Calculations on CH3CHNCH3 adsorbed on Al-terminated NiAl(100) with r2SCAN+rVV10//rev-vdW-DF2 (remark: the same calculation in rev-vdW-DF2 missed its lab check on binding energies) yield a harmonic Gibbs free energy of adsorption at 10 Pa and 200 °C of -1.26 eV, a harmonic Gibbs free energy of adsorption at 10 Pa and 300 °C of -0.98 eV and a harmonic Gibbs free energy of adsorption at 10 Pa and 400 °C of -0.70 eV.
Calculations on CH2CHCCH on the Al-terminated (10-11) surface of Ni2Al3 with rev-vdW-DF2 (remark: this method missed its lab check on binding energies) yield a harmonic Gibbs free energy of adsorption at 10 Pa and 200 °C of -2.18 eV, a harmonic Gibbs free energy of adsorption at 10 Pa and 300 °C of -1.87 eV and a harmonic Gibbs free energy of adsorption at 10 Pa and 400 °C of -1.57 eV.
Calculations on RhCl(PF3)2_ads on rhodium (100) with r2SCAN+rVV10//rev-vdW-DF2 (remark: the same calculation in rev-vdW-DF2 missed its lab check on binding energies; a bond is so stretched that an adsorbate may be little more than its pieces; some starts fell apart, so it may be short-lived) yield a harmonic Gibbs free energy of adsorption at 10 Pa and 200 °C of -3.21 eV, a harmonic Gibbs free energy of adsorption at 10 Pa and 300 °C of -2.93 eV and a harmonic Gibbs free energy of adsorption at 10 Pa and 400 °C of -2.66 eV.